crystal  theory  remark  energy change for attachment to the step from the lower terrace, relative to the terrace site [eV]
one adsorbed Ir atom at a B-type step (triangular microfacet) of Ir(111) with an alternating Ir–Ta step edge  r²SCAN+rVV10  the added element's arrangement is assumed  -1.313